Computed values

hydroxylated α-cristobalite SiO2(101) (single silanols, 4.9 OH/nm²), C atom (in a molecule with no bond to the surface; bonded to 3 H and C; one of 3 alike) of intact adsorbed tBuNH2, coverage 0.61 per nm²; HSE06 ΔSCF on r²SCAN+rVV10 geometries (remark: not checked against measurements); core-level C 1s binding-energy shift (relative to C bonded to 3 H and C in gaseous tBuNH2): 0.06 eV